thallium arsenic selenide (R3m, No. 160) | r²SCAN | NLO coefficient d_powder 73.3 pm/V | maximum SHG coefficient d for parallel pump and harmonic polarizations 94.8 pm/V | Miller's delta 0.084 pm/V
WO5Se (Cc, No. 9) | r²SCAN | NLO coefficient d_powder 10.7 pm/V | maximum SHG coefficient d for parallel pump and harmonic polarizations 18.9 pm/V | Miller's delta 0.267 pm/V